With DFT-PBEsol, we obtain for AcB6 (Pm-3m, No. 221) a mass density of 6.65 g/cm^3, a formation energy with respect to competing phases of -226 meV/atom and a N(E_F) of 0.10 per eV per atom.
With DFT (r2SCAN), we obtain for ZnBeO2 (Pmc21, No. 26) a r2SCAN high-frequency relative permittivity of 3.53.
With DFT (r2SCAN), we obtain for Sc3Ru5Si (R-3m, No. 166) a mean atomic volume of 15.9 Å^3/atom.
Calculations on Li8Sr3Ca3CuP3N12 (P21, No. 4) with r2SCAN+U, at the ground state's structure yield an estimated E_C − E_5d(Ce³⁺) of 0.69 eV.
Calculations on Rb4CaF6 (R-3c, No. 167) with hybrid DFT (HSE06) yield a computed energy gap of 8.11 eV.
Calculations on ZnAl4P2Se4 (C222, No. 21) with DFT (r2SCAN) yield a mass density of 3.65 g/cm^3, a formation energy with respect to competing phases of 5 meV/atom and a cohesive energy E_c of 3.87 eV per atom.
With DFT (r2SCAN), we obtain for BeGa2O4 (R-3, No. 148) a magnetization M of 0.00 μB per atom.
Calculations on Ti3TaNi12 (P-6m2, No. 187) with DFT (r2SCAN) yield a mean atomic volume of 11.6 Å^3/atom.
With DFT (r2SCAN), we obtain for ScCo7Ga16 (C2/m, No. 12) a mass density of 7.05 g/cm^3, a formation energy with respect to competing phases of 93 meV/atom, a cohesive energy E_c of 3.62 eV per atom and a N(E_F) of 0.26 per eV per atom.
Calculations on Mg2Sn7As2Te8 (0001) (R-3m, No. 166) with DFT (r2SCAN) yield a work function of 6.29 eV.
Calculations on La4Ga3Si3ClF (R3m, No. 160) with r2SCAN+rVV10 yield a Wulff-averaged surface energy of 0.61 J m⁻², a fraction of the Wulff shape covered by the predominant {hkl} family of 57 %, a particle flatness (Wulff model) of 2.68, an elongation of the Wulff shape of 1, a degree of sphericity of the equilibrium crystal habit of 0.76 and a formation energy of a 5 nm nanoparticle of -1.283 eV per atom.
With DFT (r2SCAN), we obtain for Sr23Si8XeO40 (P4, No. 75) a mass density of 4.81 g/cm^3, a formation energy with respect to competing phases of 49 meV/atom and a cohesive energy E_c of 5.77 eV per atom.
Calculations on Bi2MgTiO6 (R3) with hybrid DFT (HSE06) yield a computed energy gap of 4.01 eV.
With DFT (r2SCAN), we obtain for FeNi2Zn (Pmma, No. 51) a magnetization M of 1.03 μB per atom.
Calculations on the (110) surface of Zn7Be24PtTe32 (P-42m) with DFT (r2SCAN) yield a surface energy σ of 0.38 J m⁻².
Calculations on ZrCu2Cd (Fm-3m) (face: (1 0 0)) with r2SCAN, with faces that a learned potential relaxed and DFT didn't yield an E_f (5 nm NP, from slabs relaxed by MLIP, not DFT) of 0.071 eV per atom.
Calculations on CaPt3Al2 (P6/mmm) with DFT (r2SCAN) yield a bulk elastic modulus of 147 GPa.
With DFT (r2SCAN), we obtain for PbCdO3·H2O (Amm2) a mass density of 6.79 g/cm^3, a formation energy with respect to competing phases of 21 meV/atom and a cohesive energy E_c of 3.56 eV per atom.
With DFT (r2SCAN), we obtain for Ba3SrF8 (I4/mmm) a magnetization M of 0.00 μB per atom.
With r2SCAN+rVV10, we obtain for MoFeSi (Cmcm, No. 63) a mean atomic volume of 12.3 Å^3/atom.
With hybrid DFT (HSE06), we obtain for LiAlSi2N4 (I-4, No. 82) a computed smallest direct gap of 4.95 eV.
With hybrid DFT (HSE06), we obtain for Sr12Al14O33 (I-4, No. 82) a computed energy gap of 2.84 eV.
With DFT (r2SCAN), we obtain for Cs4Ta3VN8 (201) (P-4, No. 81) (remark: may be polar) a surface energy σ of 1.41 J m⁻².
Calculations on Lu4O2NH5 (P-42m, No. 111) with DFT (r2SCAN) yield a mean atomic volume of 11.4 Å^3/atom.